Computed values

## BeTe (space group F-43m), under uniaxial tension along [100], all other stress components relaxed
r²SCAN results
remark: past the first instability in r2SCAN; on a coarse k-mesh that may miss the band edges
E_g at the highest stress reached with r2SCAN: 0.00 eV

## ZnS (space group P63mc), WZ, [2-1-10] tension, other σ_ij = 0
HSE06 on r²SCAN geometries results
remark: on a coarse k-mesh that may miss the band edges
E_g at the highest stress reached with r2SCAN: 2.77 eV

## InP (space group F-43m), ordered Cd-for-In substitution (1 per 8 In sites), charge-neutral In7CdP8 cell with F-43m symmetry, under [111] uniaxial tensile stress, remaining stresses zero
HSE06 on r²SCAN geometries results
remark: on a coarse k-mesh that may miss the band edges
energy gap E_g at the strain where the r2SCAN stress is largest (top of the filled states to bottom of the empty states, vanishing if the solute adds free electrons or holes): 0.00 eV

## MgAl2O4 (space group Fd-3m), spinel structure, uniaxial tension along [100], other stresses relaxed
r²SCAN results
remark: on a k-mesh that may miss the band edges
computed band gap at 12.5% tensile strain: 5.62 eV
computed band gap at 15% tensile strain: 5.47 eV